Simulation summary

- substitutional defect Ti_Mo in an unsupported 2H-MoTe2 sheet one monolayer thick: hybrid DFT (HSE06) (remark: not checked against measurements) formation energy when neutral (from hcp Ti and bcc Mo) -0.57 eV
- 180° (110) wall between ferroelectric domains of Pca21 orthorhombic ZrO2, with the tetragonal pattern reversed and the polar layers shifted by half a cell: HSE06 on r²SCAN+rVV10 geometries (remark: not checked against measurements) wall energy 536.2 mJ/m², barrier for the whole wall to move one step (with oxygen staying in its cation tetrahedron) 224.0 mJ/m²
- Cu(hfac)(vtms) adsorbed on Cu(111), hfac: hexafluoroacetylacetonate, vtms: vinyltrimethylsilane, SiC5H12: optB88-vdW//rev-vdW-DF2 (remark: the same calculation in rev-vdW-DF2 missed its lab check on binding energies) harmonic free energy of adsorption at 10 Pa (200 °C) -0.22 eV, harmonic free energy of adsorption at 10 Pa (300 °C) 0.06 eV, harmonic free energy of adsorption at 10 Pa (400 °C) 0.33 eV
- H atom loss from gaseous AlH3(C2H4) to form AlH2(C2H4): ωB97M-V//ωB97X-D3(BJ) (remark: not checked against measurements) bond dissociation energy at 0 K 2.86 eV
- alpha-quartz silicon(IV) oxide in P3_221, no. 154, oxygen-site nitrogen, charge +1, spin 1, about C1 symmetry, nucleus: N with 2 Si at 1.80 to 1.81 Å, part of the defect and with the most spin: r²SCAN on HSE06 geometries (remark: HSE06, which gave the structure, may spread the hole too far; in a test radical the isotropic part was over 25% off the all-electron value) isotropic ¹⁴N hyperfine coupling a 51.4 MHz, axial ¹⁴N hyperfine coupling b (A∥ = a + 2b) -21.3 MHz
- F atom loss from gaseous AlF2Br to form AlFBr: ωB97M-V//ωB97X-D3(BJ) (remark: not checked against measurements) bond dissociation energy at 0 K 6.59 eV
- gaseous AlCCl2H3O in the saturated vapor over solid Al3(OMe)3Cl6, molecular crystal, sp. gr. P21/c, Z(primitive) = 4: PBE0-D4//rev-vdW-DF2 (remark: the same calculation in rev-vdW-DF2 missed its lab check on differences between like compounds; melting and decomposition are ignored; this method overstates metal-organics' vapor pressures, on average over tenfold) mole fraction (at the temperature where the vapor pressure is 1 Torr) 7.1e-14
- gaseous GeHFCl2⁻, doublet, anion of: dichlorofluorogermane: ωB97X-D3(BJ) zero-point energy 0.309 eV, lowest harmonic wavenumber 91 cm-1, highest harmonic wavenumber 2020 cm-1
- β-trisilicon tetranitride in P6_3/m, no. 176, silicon-site aluminum next to the oxygen interstitial, net charge +1, spin quantum number 1, approx. C1 local symmetry: DD-PBE0 on HSE06 geometries net spin on all the Al atoms -0.01 electrons, net spin on all the N atoms 1.58 electrons, net spin on all the O atoms 0.41 electrons, net spin on all the Si atoms 0.01 electrons
- Cl/Si(110), reaction GeH2(g) + Cl* → GeH2Cl* (insertion in a surface bond) at a surface Si atom, 1.25 nm² simulation cell: rev-vdW-DF2//r²SCAN+rVV10 (remark: not checked against measurements; includes the strain of a crowded layer) adsorption energy before reaction (negative if bound) -0.44 eV, reaction energy (from the separated reactants to the product) -0.13 eV
- O atom loss from gaseous WOBr3 to form WBr3: CCSD(T)//ωB97X-D3(BJ) (remark: not checked against measurements; some of this molecule's thresholds have a large triples correction) bond dissociation energy at 0 K 7.10 eV
- the gas-phase reaction WO2(NMe2)2 → WO2H(NMe2) + MeN=CH2: ωB97M(2)//PBE0-D3(BJ) (remark: not checked against measurements) activation enthalpy at 298 K (one step) 209.7 kJ/mol
- gas-phase reaction MoCp2 + HOSiH2OSiH2OH → MoH(OSiH2OSiH2OH)Cp2, second reactant: a molecular model of a pair of neighbouring silanols; surface modeled: silica: ωB97X-D3(BJ) Hirshfeld charge on the Mo in the product 0.51 e
- bond-breaking step MoCl4* → MoCl3* + chlorine adatom on molybdenum (110) with a preadsorbed C2H5 density of 3.6 nm⁻², periodic surface cell of 1.12 square nanometres: RPBE//rev-vdW-DF2 (remark: further bonds break past the saddle) energy of the transition state relative to the gas-phase reactant -1.81 eV, energy of the transition state less that on the clean surface, both relative to the gas 1.63 eV
- pair of neutral Se and Hf atoms in vacuum, lowest electronic state found, head-on collision, vs. center-of-mass energy: scalar-relativistic MP2 (remark: not checked against measurements) distance of closest approach (at 1000 eV) 0.670 Å
- InGaZnO4 with an amorphous structure, O atom (neighbours Zn at 1.86 Å (which has 2 O), Zn at 2.00 Å (4 O), Zn at 2.01 Å (4 O), Zn at 2.04 Å (4 O); 2.8 Å from the defect) at an O vacancy (charge +1; the missing O was bonded to 1 Ga and 2 Zn; nearest metals Zn at 1.8 Å, Ga at 1.8 Å, Zn at 2.3 Å, Zn at 2.6 Å and Zn at 3.2 Å): DFT (r2SCAN) (remark: not checked against measurements; a learned potential made the glass; it may ionize in a larger cell; this form is never the stable one in HSE06) isotropic ¹⁷O hyperfine coupling -42.2 MHz, principal ¹⁷O hyperfine value (smallest in size) -28.2 MHz, principal ¹⁷O hyperfine value (middle in size) -28.7 MHz, principal ¹⁷O hyperfine value (largest in size) -69.7 MHz